cassiterite (O2Sn), +2% biaxial strain in the (001) plane by rigid-ion Morse (force field) -> energy relative to the unstrained cell 11.71 meV/atom, mean in-plane stress, positive in tension 7.599 GPa
InTe (space group P63/mmc), +1.5% uniaxial strain along [11-20] by LDA -> energy relative to the unstrained cell 1.159 meV/atom, uniaxial stress, positive in tension 0.715 GPa
GeO8Zr3 (space group I-42m), +1.6% biaxial strain in the (001) plane, other dimensions held by PET-OMat-S (machine-learned potential) -> energy relative to the unstrained cell 9.130 meV/atom, mean in-plane stress, positive in tension 7.912 GPa
Al3PAs2 (space group I-4m2), +2.25% uniaxial strain along [100] by LDA -> energy relative to the unstrained cell 3.729 meV/atom, uniaxial stress, positive in tension 2.466 GPa
Cd2S7SeZn6 (space group P3m1), -1.6% biaxial strain in the (0001) plane by PET-OMAD-S (machine-learned potential) -> energy relative to the unstrained cell 4.360 meV/atom, mean in-plane stress, positive in tension -2.136 GPa
HfN6Zr5 (space group C2/m), +0.5% uniaxial strain along [010] by CHGNet 0.3.0 (machine-learned potential) -> energy relative to the unstrained cell 0.126 meV/atom, uniaxial stress, positive in tension 0.636 GPa
CsGeI2Br (space group Pmmm), +1.6% biaxial strain in the (001) plane, other dimensions held by PBEsol -> energy relative to the unstrained cell 2.880 meV/atom, mean in-plane stress, positive in tension 0.770 GPa
Mo4S7Se (space group Pm), +2.25% uniaxial strain along [010] by GFN1-xTB (tight binding) (remark: doubtful: it relaxed to a cell whose proportions differ from the given one's by over 8%) -> energy relative to the unstrained cell 3.641 meV/atom, uniaxial stress, positive in tension 2.768 GPa
Ga2In2SeTe3 (space group Fmm2), -3% biaxial strain in the (100) plane by RPBE -> energy relative to the unstrained cell 7.307 meV/atom, mean in-plane stress, positive in tension -1.290 GPa
wurtzite GaSb (space group P63mc), +3.38% shear strain between [1-100] and [11-20] by LDA -> energy relative to the unstrained cell 3.321 meV/atom, shear stress 1.130 GPa
GeO7Sc2Si (space group Cm), +1.6% biaxial strain in the (001) plane by r2SCAN+rVV10 -> energy relative to the unstrained cell 3.847 meV/atom, mean in-plane stress, positive in tension 3.243 GPa
BSi2Ti6 (space group P-62m), +1.5% shear strain between [1-100] and [0001] by PET-OMAD-S (machine-learned potential) -> energy relative to the unstrained cell 1.077 meV/atom, shear stress 1.599 GPa
As2Sb2Zn4Zr (space group P4/mmm), +3% biaxial strain in the (001) plane, other dimensions held by PET-OMAD-S (machine-learned potential) -> energy relative to the unstrained cell 15.32 meV/atom, mean in-plane stress, positive in tension 3.517 GPa
ferruccite (BF4Na) (space group Cmcm), -1% biaxial strain in the (001) plane by PET-OMat-S (machine-learned potential) -> energy relative to the unstrained cell 0.447 meV/atom, mean in-plane stress, positive in tension -0.581 GPa
HfMoN2 (space group P-3m1), -3% biaxial strain in the (10-10) plane, other dimensions held by MACE-MPA-0 (machine-learned potential) -> energy relative to the unstrained cell 46.33 meV/atom, mean in-plane stress, positive in tension -23.88 GPa
KNiPS4 (space group P4_2/mnm), +3% biaxial strain in the (001) plane by PBEsol -> energy relative to the unstrained cell 8.108 meV/atom, mean in-plane stress, positive in tension 1.717 GPa